Calculated properties

Compound, Space group, Case, Theory, Result
pyrochlore gadolinium stannate, -, applied [110]–[001] shear of +5.4%, SevenNet-l3i5 (machine-learned potential), strain energy Es 9.669 meV/atom; shear stress τ 4.249 GPa
Pt2Al, Pnma, +1.2% biaxial strain in the (010) plane, PET-MAD-S 1.6 (machine-learned potential), strain energy Es 2.546 meV/atom; mean in-plane normal stress in the tension-positive convention 2.263 GPa